Calculations on Hg2AsO3 (space group P-31m) with an independent-particle absorption spectrum (r2SCAN, shifted to HSE06's gap) yield a calculated blueshift of the optical absorption onset from the electronic band gap of 0.55 eV and an optical birefringence at 589 nm of 2.045.
Calculations on W2S7 (space group P3m1) with an independent-particle absorption spectrum (r2SCAN, shifted to HSE06's gap) yield a calculated blueshift of the optical absorption onset from the electronic band gap of 0.72 eV, an optical birefringence at 589 nm of 0.875 and a n at 589 nm of 3.39.
Measurements on V2O5 (Pmmn) find a refractive index of 2.42. With an independent-particle absorption spectrum (r2SCAN+U, shifted to HSE06's gap), we obtain for B-V<sub>2</sub>O<sub>5</sub> (gap: HSE06, wavelength: 248, thickness: 500) a calculated blueshift of the optical absorption onset from the electronic band gap of 0.20 eV, a n at 248 nm of 2.80 and an optical birefringence at 248 nm of 1.218.
With an independent-particle absorption spectrum (r2SCAN+rVV10, shifted to HSE06's gap), we obtain for Dy<sub>9</sub>S<sub>8</sub>F<sub>11</sub> (space group P6<sub>3</sub>/mmc, No. 194) (remark: 4f levels left out) a calculated blueshift of the optical absorption onset from the electronic band gap of 0.02 eV, an optical birefringence at 589 nm of 0.005 and a n at 589 nm of 2.28.
Calculations on NdAsSe (space group Amm2, No. 38) (gap: HSE06, wavelength: 589, thickness: 500) with an independent-particle absorption spectrum (r2SCAN+rVV10, shifted to HSE06's gap) (remark: 4f levels left out) yield a calculated blueshift of the optical absorption onset from the electronic band gap of 0.64 eV, a n at 589 nm of 4.34 and an optical birefringence at 589 nm of 1.637.
With an independent-particle absorption spectrum (r2SCAN, shifted to HSE06's gap), we obtain for ScNbO<sub>4</sub> (space group I-4m2, No. 119) (gap: HSE06, wavelength: 193, thickness: 500) a calculated blueshift of the optical absorption onset from the electronic band gap of 0.25 eV, a n at 193 nm of 2.76 and an optical birefringence at 193 nm of 0.391.
Calculations on TaVO<sub>4</sub> (space group I4<sub>1</sub>md, No. 109) (gap: own, wavelength: 633, thickness: 200) with r2SCAN+U+rVV10 yield a calculated blueshift of the optical absorption onset from the electronic band gap of 0.12 eV, a calculated E<sub>P</sub> at the smallest direct gap of 0.27 eV, a n at 633 nm of 2.18 and an optical birefringence at 633 nm of 0.455.
With an independent-particle absorption spectrum (r2SCAN, shifted to HSE06's gap), we obtain for Pb<sub>2</sub>Lu<sub>2</sub>O<sub>5</sub> (space group P-4m2, No. 115) a calculated blueshift of the optical absorption onset from the electronic band gap of 0.50 eV, an optical birefringence at 589 nm of 0.005 and a n at 589 nm of 2.28.
With an independent-particle absorption spectrum (r2SCAN, shifted to HSE06's gap), we obtain for InS9 (space group R-3) (gap: HSE06, wavelength: 589, thickness: 500) a calculated blueshift of the optical absorption onset from the electronic band gap of 0.26 eV, a n at 589 nm of 2.89 and an optical birefringence at 589 nm of 0.228.
Calculations on Cs<sub>3</sub>Nb<sub>3</sub>MoTe<sub>8</sub> (space group P6<sub>3</sub>/mmc, No. 194) with an independent-particle absorption spectrum (r2SCAN+rVV10, shifted to HSE06's gap) yield a calculated blueshift of the optical absorption onset from the electronic band gap of 0.42 eV, an optical birefringence at 589 nm of 1.199 and a n at 589 nm of 4.26.
With an independent-particle absorption spectrum (r2SCAN, shifted to G0W0's gap), we obtain for Ta<sub>2</sub>O<sub>3</sub>Cl<sub>3</sub> (space group Amm2, No. 38) (gap: G0W0, wavelength: 428, thickness: 500) a calculated blueshift of the optical absorption onset from the electronic band gap of 0.69 eV, a n at 428 nm of 2.01 and an optical birefringence at 428 nm of 0.272.
With an independent-particle absorption spectrum (r2SCAN, shifted to HSE06's gap), we obtain for CuAlAs4 (space group P41) (gap: HSE06, wavelength: 589, thickness: 500) a calculated blueshift of the optical absorption onset from the electronic band gap of 0.42 eV, a n at 589 nm of 4.27 and an optical birefringence at 589 nm of 0.301.
Calculations on DyZrNS2 (space group C2/m) (gap: G0W0, wavelength: 589, thickness: 500) with an independent-particle absorption spectrum (r2SCAN, shifted to G0W0's gap) (remark: 4f levels left out) yield a calculated blueshift of the optical absorption onset from the electronic band gap of 0.66 eV, a n at 589 nm of 2.72 and an optical birefringence at 589 nm of 0.080.
Calculations on LuNbO3 (space group Ima2) with an independent-particle absorption spectrum (r2SCAN, shifted to HSE06's gap) yield a calculated blueshift of the optical absorption onset from the electronic band gap of 0.04 eV, an optical birefringence at 589 nm of 1.157 and a n at 589 nm of 2.91.
Calculations on VWO<sub>4</sub> (space group P-1, No. 2) (gap: HSE06, wavelength: 589, thickness: 500) with an independent-particle absorption spectrum (r2SCAN+U, shifted to HSE06's gap) yield a calculated blueshift of the optical absorption onset from the electronic band gap of 0.14 eV, a n at 589 nm of 2.52 and an optical birefringence at 589 nm of 0.580.
Calculations on MgAl<sub>2</sub>SnS<sub>5</sub> (space group P-3m1, No. 164) with an independent-particle absorption spectrum (r2SCAN+rVV10, shifted to HSE06's gap) yield a calculated blueshift of the optical absorption onset from the electronic band gap of 0.84 eV, an optical birefringence at 589 nm of 0.292 and a n at 589 nm of 3.15.